First-principles data

crystal	symmetry	theory	remark	bulk elastic modulus [GPa]	experimental value
MoPb2	P6222	MACE-MPA-0 (machine-learned potential)	-	71	-
Ta-Fe compound TaFe2	Fd-3m	SevenNet-0 (machine-learned potential)	-	158	-
wurtzite AlN	P63mc	MEAM (force field)	-	236	bulk modulus 201 GPa (ceramic, hot pressed, 1% porosity)
indium tin oxide (In2SnO5)	Pnma	SevenNet-l3i5 (machine-learned potential)	-	94	-
cobalt nickel silicide (CoNi4Si10)	C2/m	MACE-MPA-0 (machine-learned potential)	-	176	-
InBSb2	R3m	PET-MAD-S 1.6 (machine-learned potential)	-	53	-
HgSbO2	R-3m	SevenNet-0 (machine-learned potential)	doubtful: it relaxed to a cell whose proportions differ from the given one's by over 8%	16	-
rutile-type tungsten dioxide	-	PET-MAD-S 1.6 (machine-learned potential)	-	276	-